Simulation summary

hybrid DFT (HSE06) predicts that the (100) surface plane of Hf6C3N2O [C2/m, No. 12] (6.8 Å film) has a calculated VBM–CBM gap of 0.00 eV.